Computed values

LDA run on Mg₂Pb₅S₄Se₃ in R3m finished: V/N = 23.7 A^3/atom